MnPdNiGa (I-4m2), (100) surface, 5.7 Å film | HSE | work function φ 4.21 eV
bcc Ta | HSE | D(E) averaged from about 0.4 eV below to about 0.4 eV above E_F 1.099 states/eV per atom
MoCo₃Ge₄ (R3) | r²SCAN | volumetric mass density 8.776 g cm⁻³ | nearest-neighbor distance averaged over all atoms 2.399 Å | length of lattice vector a 6.692 Å | c-axis length 8.245 Å | average distance from Ge to its 13 nearest neighbors 2.728 Å
ordered CoIn₀.₂Al₀.₈(101) slab (P4/mmm), 5.6 Å thick layer | GGA-PBEsol | magnetic moment per atom 0.31 Bohr magnetons per atom
La6ZnBi2 (P-62m) | r²SCAN | enthalpy of formation -0.63 eV/atom
Sr2CaPbSe4 (P2/m), neutral Ca-on-Pb antisite, 32-atom cell, from the pure elements | SCAN+rVV10 (remark: doubtful: it includes the strain energy of another functional's geometry) | E_f -3.50 eV
InSn(112̄0) slab (P6̄m2), 19.4 Å thick layer | HSE (remark: doubtful: it includes the strain energy of another functional's geometry) | surface energy σ 0.44 J/m^2
BeZnTe₂, (010)-oriented film, film thickness ca. 8 Å, Miller–Bravais indices {11-20} in the hexagonal parent, S substitution at the outermost Te positions | GGA-PBEsol | E_vac − E_VBM 5.65 eV
Ag3GaBi3S8 (R-3m), neutral Ga-on-Ag antisite, 30-atom cell | r2SCAN+D3(BJ)-ATM | D(E) averaged from about 0.4 eV below to about 0.4 eV above E_F 0.073 states/eV per atom
ordered In₀.₂Ga₀.₈P₀.₂As₀.₈ (R3m) | HSE | enthalpy of formation -0.42 eV/atom
SrSc2Te4 (P21/m), Y substituting for Sr, 1 in 4 | PET-MAD-S 1.6 (machine-learned potential) | substitution energy E_sub 0.52 eV
BiSAt (P21/m), Br substituting for At, 1 in 8 | HISS | calculated largest gap near E_F 2.101 eV | calculated highest occupied to lowest unoccupied eigenvalue gap 2.101 eV
LaCo₂Ga₅(100) slab (Immm), 6.0 Å thick layer | BEEF-vdW | work function φ 4.27 eV
Hf₂TiNi₄Si₄ (Immm), silver substituting for nickel, on 1 of 12 sublattice sites | optB88-vdW (remark: doubtful: it includes the strain energy of another functional's geometry) | substitution energy E_sub 2.24 eV
FeCo₂Pt (P4mm), neutral iron vacancy defect, 32-atom supercell, elemental reference states | GGA-PBEsol | E_f 1.92 eV
ordered AlTe₀.₅Se₀.₅ (P3m1), cadmium substituting for aluminum (site 2 of 4), on 1 of 16 sublattice sites | r2SCAN+D3(BJ) (remark: doubtful: the moment doesn't fit the electron count, so bands are partly filled on this k-mesh) | total spin magnetic moment of the cell 0.556 Bohr magnetons | maximum spin magnetic moment on a single atom 0.028 Bohr magnetons
MnIr₄(001) slab (I4/m), 7.6 Å thick layer | r²SCAN (remark: not the ground state) | nearest-neighbor distance averaged over all atoms 2.624 Å | slab thickness d between the centres of the outermost atoms 6.074 Å | shortest nearest-neighbor distance 2.607 Å
ordered Cd₀.₅Hg₀.₅Se₀.₂₅Te₀.₇₅ (Pmm2), bismuth substituting for tellurium (site 1 of 2), on 1 of 12 sublattice sites | HSE (remark: doubtful: it includes the strain energy of another functional's geometry) | substitution energy E_sub 1.95 eV
LaNi₆Ge₄ (P6̄m2), indium substituting for germanium (9-fold site), on 1 of 12 sublattice sites | HSE | D(E) averaged from about 0.4 eV below to about 0.4 eV above E_F 0.428 states/eV per atom
LaTiAlGe₂ (I4̄m2), neutral aluminum antisite on the lanthanum site, 25-site supercell | vdW-DF3-opt2 | D(E) averaged from about 0.4 eV below to about 0.4 eV above E_F 0.691 states/eV per atom
L12 Fe₃Ge, silver substituting for germanium, with 25% silver | MVS | D(E) averaged from about 0.4 eV below to about 0.4 eV above E_F 0.626 states/eV per atom | spin polarization near E_F -49.66 % | total spin magnetic moment of the cell 31.39 Bohr magnetons | maximum spin magnetic moment on a single atom 2.720 Bohr magnetons
BaCu₂Sb₂(100) slab (P4/nmm), 6.9 Å thick layer | HISS | D(E) averaged from about 0.2 eV below to about 0.2 eV above E_F 0.358 states/eV per atom
RbK₂OsO₄(100) slab (I4̄m2), 12.7 Å thick layer | WC | maximum spin magnetic moment on a single atom 0.651 Bohr magnetons
Sr2Au3Ga4Bi (C222), Cd substituting for Au (5-fold site), 1 in 9 | r²SCAN | substitution energy E_sub 1.06 eV
BaPt₃Cu₂ (P6/mmm), rubidium substituting for barium, on 1 of 6 sublattice sites | GGA-PBEsol | D(E) averaged from about 0.4 eV below to about 0.4 eV above E_F 0.556 states/eV per atom
CuSO₄ (P2₁/m), two-dimensional (2D) nanosheet, 3-layer-thick film | HISS (remark: not the ground state) | hole eff. mass (directional harmonic avg.) 2.210 mₑ | maximum spin magnetic moment on a single atom 0.791 Bohr magnetons
GaBPAs (R3m), neutral P vacancy, under -1.2% of biaxial strain in the (0001) plane (on the ordered crystal's own axes), 28-atom cell | DFT-LDA | total spin magnetic moment of the cell 0.917 Bohr magnetons | maximum spin magnetic moment on a single atom 0.096 Bohr magnetons
BaCu₂SnSe₄ (Ama2), vanadium substituting for tin, on 1 of 4 sublattice sites | vdW-DF2 | total spin magnetic moment of the cell 1.004 Bohr magnetons | maximum spin magnetic moment on a single atom 1.144 Bohr magnetons
La2GaTe (Cmcm), (001) surface, 13.1 Å film | mBEEF | work function φ 2.82 eV
Ti₅VC₃N₃ (Pm) | HSE | D(E) averaged from about 0.4 eV below to about 0.4 eV above E_F 0.293 states/eV per atom
Nb₅Ru₃ (P4/mmm) | WC (remark: doubtful: it includes the strain energy of another functional's geometry) | enthalpy of formation -0.16 eV/atom
La₂Sc (Immm) | r²SCAN | mean atomic volume 32.7 Å³ per atom